Simulation summary

r2SCAN+D4 predicts that an atomically thin sheet of In₆TeSSe₄ in Cm (1 layer) (remark: doubtful) has an electron affinity of 4.08 eV.

rev-vdW-DF2 gives an atomically thin sheet of beta-MgCl₂ (4 layers) an electron affinity of 2.62 eV.

r2SCAN predicts that an atomically thin sheet of WTeS in C2/m (1 layer) has an electron affinity of 3.47 eV.

optB88-vdW gives the GaAlP₂ (112̄0) surface in P3m1 (9.6 Å film) an electron affinity of 3.96 eV.

r2SCAN+SOC predicts that the SnGe (001) surface in Pmma (12.3 Å film, hydrogen-capped) has an electron affinity of 4.43 eV.

PW91 gives the InBNP (112̄0) surface in P3m1 (5.1 Å film) an electron affinity of 4.53 eV.

PBE predicts that the (010) surface of Ge3STe2 in Cm (4.0 Å film) has an electron affinity of 3.82 eV.

PBE predicts that the Ga₃Al₂P₅ (112̄0) surface in R3m (5.8 Å film) has an electron affinity of 5.00 eV.

HSE06@PBE predicts that the (010) surface of LiBO2 in P21/c (10.9 Å film) has an electron affinity of 0.87 eV.

PBEsol+D3(BJ) gives the zinc-blende GaSb (110) surface (6.5 Å film) an electron affinity of 4.46 eV. As measured, it has an electron affinity of 4.06 eV (single crystal, (110) face, photoelectric threshold minus gap).

HSEsol predicts that a sheet of rhombohedral Sb2Te3 in R-3m (2 layers) has an electron affinity of 4.41 eV.

HSE06 predicts that an atomically thin sheet of alpha-GaGeTe (2 layers) has an electron affinity of 3.81 eV.

PBE+D3 predicts that an atomically thin sheet of Sb₂Se₃ in Pnma (3 layers) has an electron affinity of 4.23 eV. In experiments on Sb2Se3 (Pnma), the electron affinity is 4.15 eV.

WC predicts that the NaZnSb (100) surface in P4/nmm (6.6 Å film) has an electron affinity of 3.21 eV.

HSE06+D3(BJ) gives the (11-20) surface of AgBiAsI in R3m (8.3 Å film) (remark: doubtful: the cells may differ in a second way, such as a distortion that only some of them made, so their differences needn't come from the stated change) an electron affinity of 4.37 eV.

RPBE gives the (010) surface of In2AlP3 in Imm2 (6.1 Å film) an electron affinity of 4.46 eV.